Simulation summary

bilayer of H-WSTe (S-W-Te from the bottom) on H-WSTe (Te-W-S from the bottom) in AbA CbC stacking, anion positions in capital letters, lowest atomic plane first / HSE06-D3(BJ) on r²SCAN+rVV10 geometries (remark: not checked against measurements; sensitive to the layer spacing, which this method didn't relax) / total energy minus that of the AbA BaB stacking sequence: -10.24 meV per unit cell